the Σ29 (423)[11-2] symmetric tilt grain boundary in CsCl-type IrAl was studied in RPBE (remark: not checked against measurements), where its ideal work of separation equals 2.77 J/m².

the (111)-oriented NiSi2–C–NiSi2 sandwich with Si-terminated CaF2-structure leads and 8 interlayer atoms per nm² (bottom-to-top order, close-packed directions parallel, both leads aligned) was studied in DFT (r2SCAN) (remark: this method missed its lab check; an idealized interface; a lower structure may exist), where its minimum work of separation equals 2.04 J/m².

the Σ13 (111) twist grain boundary in diamond-cubic Si was studied in DFT (PBEsol) (remark: not checked against measurements; the cut leaves faces that lie above the crystal's plain ones), where its ideal work of separation equals 2.66 J/m².

Within DFT (r2SCAN), the Σ13 (320) twin boundary in B20 CoSi (remark: not checked against measurements; r2SCAN probably overstates its magnetism; the cut leaves faces that lie above the crystal's plain ones) is found to have an ideal work of separation of 3.47 J/m².

Within RPBE, the face-centred cubic Rh(111) / Cl / face-centred cubic Rh(111) stack with Cl at 7.1 × 10¹⁴ cm⁻² (bottom-up stacking order, aligned close-packed rows, the two electrodes twinned with respect to each other) (remark: the same calculation in r2SCAN missed its lab check; an idealized interface) is found to have a minimum work of separation of 0.69 J/m².

Within DFT (PBEsol), the (31-41) twin boundary in AlB2-type TiB2 (remark: not checked against measurements) is found to have an ideal work of separation of 5.30 J/m².

the (43-72)-twin boundary in A3-structured Ru was studied in RPBE (remark: not checked against measurements), where its ideal work of separation equals 4.27 J/m².

Within DFT (r2SCAN), the Σ25 (430)[001] symmetric tilt grain boundary in fcc Cu (remark: not checked against measurements; may depend on the cell's size) is found to have an ideal work of separation of 3.14 J/m².

the junction with 6.8 B atoms per nm² sandwiched between (001)-oriented C54 TiSi2 electrodes (order: bottom to top, close-packed rows: parallel, axis convention: a < b < c) was studied in RPBE (remark: the same calculation in r2SCAN missed its lab check; an idealized interface; the parted faces rebuild; a lower structure may exist), where its minimum work of separation equals 2.75 J/m².

the Σ3 (441)/(225)[1-10] asymmetric tilt grain boundary in CsCl-type RhAl was studied in RPBE (remark: not checked against measurements), where its ideal work of separation equals 2.46 J/m².

the Σ43 (335)[1-10] symmetric tilt grain boundary in rock-salt MgO was studied in hybrid DFT (HSE06) (remark: not checked against measurements), where its ideal work of separation equals 2.42 J/m².

the Σ33 (554)[1-10] symmetric tilt grain boundary in bcc Nb was studied in DFT (r2SCAN) (remark: not checked against measurements), where its ideal work of separation equals 3.77 J/m².

Within RPBE, the Σ73 (981)[-111] symmetric tilt grain boundary in bcc Mo (remark: not checked against measurements) is found to have an ideal work of separation of 4.12 J/m².

bcc-W(001)/N/bcc-W(001) with an interfacial N areal density of 8.3 nm⁻² (written bottom/top, parallel close-packed rows) was studied in DFT (PBEsol) (remark: the same calculation in r2SCAN missed its lab check; an idealized interface), where its minimum work of separation equals 4.95 J/m².

Within DFT (r2SCAN), the Σ19 (32-50)[0001] symmetric tilt grain boundary in hcp Zr (remark: not checked against measurements; r2SCAN puts another bulk phase lower; a lower structure may exist; the work of separation may be too high; may not be converged; may depend on the cell's size) is found to have an ideal work of separation of 3.13 J/m².

Within RPBE, the bcc Mo(110) / 15.5 O atoms per nm² / hcp Ru(0001) junction (listed from the bottom up, matched at 14:15 surface cells, strained by up to 1.4%, each crystal's close-packed rows turned from the last one's by 11°) (remark: the same calculation in r2SCAN missed its lab check; an idealized interface; a lower structure may exist) is found to have a minimum work of separation of 0.71 J/m².